DFT results

crystal, method, remark, upper bound on log10(reaction probability per collision) at 100 °C (high-pressure limit), upper bound on log10(reaction probability per collision) at 200 °C (high-pressure limit), upper bound on log10(reaction probability per collision) at 300 °C (high-pressure limit), upper bound on log10(reaction probability per collision) at 400 °C (high-pressure limit)
exchange reaction ZrH3Cl(g) + BH3(g) → ZrH4(g) + BH2Cl(g), collision-limit rate theory on ωB97M-V//ωB97X-D3(BJ), "not checked against measurements; no saddle was found, and the real rate may be far lower; the pair may be trapped as a complex", -17.5, -13.8, -11.5, -9.8
the gas-phase ligand exchange TaH3Br2 + BH3 → TaH4Br + BH2Br, collision-limit rate theory on ωB97M-V//ωB97X-D3(BJ), "not checked against measurements; no saddle was found, and the real rate may be far lower; the pair may be trapped as a complex", -14.9, -11.5, -9.4, -7.9
gas-phase ligand exchange CuCl + Si(CH3)3(N(CH3)2) → Cu(N(CH3)2) + SiCl(CH3)3, collision-limit rate theory on ωB97M-V//ωB97X-D3(BJ), "not checked against measurements; no saddle was found, and the real rate may be far lower; the pair may be trapped as a complex", -13.0, -10.0, -8.1, -6.8